Simulation summary

crystal; space group; case; functional; calculated band gap [eV]
K2TeSe2; Cmc2_1; start: r²SCAN; GW (G0W0 from r2SCAN); 1.7